{"formula": "In2 S1 Se1", "sg": "Pmn21", "case": "neutral v_{Se} defect, Se-rich", "xc": "r2SCAN+rVV10", "E_form [eV]": 2.5}
{"formula": "W3B", "sg": "Cmcm", "case": "(010) surface", "xc": "DFT-r2SCAN", "E_surf [J m⁻²]": 3.1}
{"formula": "niobium tungsten selenide (Nb3WSe8)", "sg": "Cm", "case": "neutral v_{Se} defect", "xc": "r2SCAN+rVV10", "M_tot(with vacancy) − M_tot(pristine) [Bohr magnetons]": -0.51}
{"formula": "In1 N1 O1 Zn1", "sg": "Pca21", "xc": "HSE06 with spin-orbit coupling", "ΔE_g (smallest vertical gap minus band gap, HSE06 with SOC) [eV]": 0.00, "HSE06 band gap reduction due to spin-orbit coupling [eV]": 0.01}
{"formula": "intermetallic LiDy2Ir2", "sg": "Immm", "xc": "DFT-r2SCAN", "V/N [Å3/atom]": 20}
{"formula": "copper mercury indium sulfide (CuHg2InS4)", "sg": "Pmn21", "xc": "r2SCAN+rVV10", "crystal elongation from the Wulff construction": 1.51, "flatness of the crystal's equilibrium form": 1.047, "surface area fraction of the dominant form on the equilibrium crystal shape [%]": 43, "⟨γ⟩_Wulff [J m⁻²]": 0.43, "5 nm particle formation energy [eV per atom]": -0.337, "sphericity (Wulff construction)": 0.88}
{"formula": "tantalum carbide (Ta3C)", "sg": "R-3m", "xc": "DFT-r2SCAN", "E_form [eV per atom]": -0.4}
{"formula": "TaV3C", "sg": "C2/m", "xc": "DFT-r2SCAN", "net spin moment [μ_B/atom]": 0.0}